DFT results

r²SCAN+rVV10 run on rock-salt PbSe in Fm-3m, #225, Ir replacing Pb finished: net atomic charge of Ir from Bader analysis, defect charge state +1 = 0.36 e